Calculated properties

Crystal, Case, Functional, Remark, "ΔE, separated reactants → adsorbed products, annealed surface [eV]"
bare Ru(0001) slab, "reaction IMe → C5H7N2* + H* (by C-H scission; IMe = 1,3-dimethylimidazol-2-ylidene), 1.01 nm² cell", optB88-vdW//r2SCAN+rVV10, not checked against measurements, -2.88